crystal & space group & system & functional & remark & result \\
\hline
amorphous indium gallium zinc oxide with an atomic ratio of In:Ga:Zn = 1:3:6 & - & O atom (bonded to 1 Ga and 3 Zn; 2.59 Å from the defect) at an O vacancy with one H 2.3 Å away (charge -1; as H on metal; the missing O was bonded to 1 Ga and 3 Zn; the metals nearest to the vacant site are Ga at 1.5 Å, Zn at 1.7 Å, Zn at 1.7 Å, Zn at 2.6 Å and In at 3.4 Å) & r2SCAN & such values missed their lab check; a learned potential made the glass; metals trap two of the electrons, and in HSE06 such forms are almost never as stable as charge +1 & ¹⁷O QCC (C_Q) -2.53 MHz; quadrupolar asymmetry 0.35 \\
monoclinic zirconium(IV) oxide & P2₁/c & La_Zr-Nb_Zr associate, charge +1, spin 1/2, about C1 symmetry, nucleus: Zr with 7 O at 2.01 to 2.50 Å, 2.21 Å from the atom with the most spin & DD-PBE0 on HSE06 geometries & a lower, rearranged state exists & ⁹¹Zr quadrupole coupling constant CQ -54.5 MHz; ∫(ρ↑ − ρ↓) dV over the atom's Voronoi cell -0.015 electrons \\
the reaction CH2CCHC* → CH2C* + CHC* on Ir(111) precovered with 3.9 O per nm² & - & 1.03 nm² cell & optB88-vdW//rev-vdW-DF2 & not checked against measurements & energy change of the surface reaction, each species adsorbed on its own 0.57 eV \\
β-gallium sesquioxide & C2/m & Ca_Ga-Si_Ga associate, charge +1, spin 1/2, on the Ga site with 4 O at a mean 1.84 Å and the Ga site with 6 O at a mean 2.00 Å, about C1 symmetry, nucleus: Ga with 6 O at 1.93 to 2.06 Å, 2.06 Å from the atom with the most spin & r2SCAN on HSE06 geometries & - & CQ(⁶⁹Ga) 12.8 MHz; ∫(ρ↑ − ρ↓) dV over the atom's Voronoi cell -0.006 electrons \\
splitting of CCHCHCCHC* into CHCHCCHC* + C* on Mo/Si mixed-terminated MoSi₂(110) (tetragonal phase) & - & - & RPBE//rev-vdW-DF2 & the barrier may be too low, as DFT didn't follow the whole path & forward barrier Ea,fwd, referenced to the adsorbed reactant 1.59 eV \\
thermal ALD cycle Ru(dmbd)(CO)₃ / purge / CH₃OH / purge for Ru on Ru(101̄1) & - & doses: 10 Pa for 2 s then 100 Pa for 10 s, with 5 s purges, dmbd: 2,3-dimethylbutadiene & a mean-field microkinetic model on optB88-vdW//rev-vdW-DF2 (worse than guessing on published processes) & this model missed its lab check; the precursor already loosens a ligand as it lands; the model has no sink for the precursor's carbon, so any that stays limits growth; no growth of Ru, with solid C favoured; that may be false, as this functional puts deposition too far uphill & net Ru deposition per ALD cycle at 100 °C 0.00 atoms/nm²; net Ru deposition per ALD cycle at 200 °C 0.00 atoms/nm²; net Ru deposition per ALD cycle at 300 °C 0.00 atoms/nm²; net Ru deposition per ALD cycle at 400 °C 0.00 atoms/nm² \\
amorphous GaZnO_x (Ga/Zn = 2/1) & - & O atom (neighbours Ga at 1.83 Å (which has 4 O), Ga at 1.93 Å (4 O), Ga at 2.11 Å (5 O); 1.51 Å from the defect) at an O vacancy (charge +2; the missing O was bonded to 3 Ga; nearest metals Ga at 1.9 Å, Ga at 1.9 Å, Ga at 2.1 Å, Ga at 3.2 Å and Zn at 3.5 Å), 1 eV broadening, energy scale calibrated to ZnO's measured peak & LAK with a full core hole on r2SCAN geometries & such values missed their lab check; a learned potential made the glass; includes a lasting rearrangement of the glass & leading-edge position of the O K-edge XAS at σ_abs = 0.25 Mb 532.42 eV; normalized first moment of the O K-edge XAS spectrum over 528–548 eV 538.30 eV; oxygen K-edge absorption peak energy (1st of 2 peaks) 534.0 eV; O K-edge photoabsorption peak location (no. 2 of 2) 540.1 eV \\
protonolysis channel of the gas-phase HfI₄ + CH₃C(O)OH reaction leading to Hf(CH₃C(O)O)I3 + HI & - & - & ωB97X-D3(BJ) & - & Hf-O bond length in the first product (bond formed by the reaction) 2.14 angstrom; Mayer bond order of the new Hf-O bond in the first product 1.20; Hirshfeld partial charge on the Hf atom of the first product 0.51 e; length of the newly formed H–I bond in the second product 1.61 angstrom; MBO(H–I) for the new bond in the second product 0.99 \\